Computed values

## In3Au6Bi2Sb (P1)
optB88-vdW results
remark: doubtful: it includes the strain energy of another functional's geometry
ΔH_mix relative to InAu₂Sb (Pm) and InAu₂Bi (Pm): 5.321 meV/atom

## indium gold bismuth antimonide (In₃Au₆BiSb₂) (P1, triclinic)
HISS+SOC results
remark: doubtful: it includes the strain energy of another functional's geometry
ΔH_mix relative to InAu₂Sb (Pm) and InAu₂Bi (Pm): 1.916 meV/atom